1. corundum-type Co2O3: HSE06 hybrid DFT theoretical E_g^dir 3.73 eV, theoretical energy gap including spin-orbit interaction 3.64 eV; vs observed: Co2O3 (phase not stated): band gap = 1.8 eV (approximate value)
2. Na2Lu(CO3)2F (space group C2/c): r2SCAN meta-GGA ΔH_f -2.4 eV/atom